Li2TaNbO6 (R3)
functional: PW91
bulk modulus B$_{0}$: 87 GPa

ZrTi3O8 (Pm), neutral Ti interstitial, 24-atom cell
functional: DFT-PBEsol
total spin moment per cell: 2 μ_B
largest single-site spin moment (m$_{max}$): 0.637 μ_B

hexagonal TlSe (P6$_{3}$/mmc, hexagonal), (10-10) face, film thickness 9.0 Å
functional: PBE+D3(BJ)
density of states within about 0.2 eV of the Fermi energy: 0.545 states/eV per atom

hexagonal AlSc$_{3}$ (P6$_{3}$/mmc, hexagonal), Y$_{\mathrm{Sc}}$, 5.56% Y doping
functional: DFT-PBEsol
density of states within about 0.4 eV of the Fermi energy: 1.303 states/eV per atom

rhombohedral W$_{2}$MoN$_{3}$ (R32, rhombohedral), Ta$_{\mathrm{W}}$, 12.5% Ta doping
functional: DFT-PBE
density of states within about 0.4 eV of the Fermi energy: 0.537 states/eV per atom

trigonal C$_{2}$Si (P3m1, trigonal), Ga$_{\mathrm{C}}$ (site 4 of 4), 6.25% Ga doping
functional: DFT-r2SCAN
unit-cell edge length a: 2.959 Å
c: 7.446 Å
average nearest-neighbor distance at the doped site: 1.856 Å
atomic volume change ΔΩ/Ω$_{0}$: 5.822 %

rhombohedral Ni$_{3}$Fe$_{2}$ (R-3m, rhombohedral), (10-11) face, film thickness 8.5 Å
functional: DFT-PBEsol
surface energy per unit area: 2.78 J/m^2

tetragonal ZrHfC$_{2}$ (P4/mmm, tetragonal), (110) face, film thickness 7.0 Å
functional: DFT-PBEsol
vacuum work function: 3.89 eV

CoNiCu2Al6 (P3m1)
functional: DFT (LDA)
density of states within about 0.2 eV of the Fermi energy: 0.225 states/eV per atom

trigonal Zn$_{5}$MgO$_{6}$ (P3m1, trigonal), neutral O$_{\mathrm{i}}$, 36 atoms per supercell, pure elements as reference
functional: PBEsol+D3(BJ)
remark: doubtful: it includes the strain energy of another functional's geometry
E$_{form}$: 1.29 eV

monoclinic TiHfO$_{4}$ (P2$_{1}$/m, monoclinic), (010) face, film thickness 7.3 Å
functional: LDA+U
calculated electronic band gap: 3.58 eV
expt.: TiHfO4 (orthorhombic, Pbcn): optical gap = 3.42 eV (film, as deposited, indirect allowed transition, XPS Hf:Ti 0.48:0.52, optical absorption)

monoclinic GaInN$_{2}$ (Cm, monoclinic), (010) face, film thickness 8.4 Å
functional: vdW-DF2
ionization energy: 5.70 eV